{"formula": "Ti2Pd5Cu", "sg": "I4/mmm", "xc": "MACE-MPA-0 (machine-learned potential)", "remark": "without LO-TO splitting", "highest phonon wavenumber at q = 0 (without LO–TO splitting) [cm-1]": 250}